Calculated properties

Sc6WSb2 (space group P-62m) | r2SCAN meta-GGA | interband ε2 at 0.5 eV 41 | interband ε2 at 0.75 eV 33 | interband ε2 at 1 eV 20 | interband ε2 at 1.25 eV 25 | interband ε2 at 1.5 eV 25 | interband ε2 at 2 eV 19
Mn2VI6 (space group C2/m, monoclinic) | HSE06 hybrid DFT | calculated band gap 3.05 eV
La3PdPt2In3 (space group P-62m) | r2SCAN meta-GGA | La 5d electron count per atom (filled states) 2.1 | lanthanum 5d band centre (filled states only, Fermi level at zero) -2.47 eV | La 4f electron count per atom (filled states) 0.2 | lanthanum 4f band centre (filled states only, Fermi level at zero) -1.86 eV | Pd 4d electron count per atom (filled states) 9.3 | palladium 4d band centre (filled states only, Fermi level at zero) -3.22 eV
CrMnB (space group C2/c) | r2SCAN meta-GGA | enthalpy of formation -0.25 eV per atom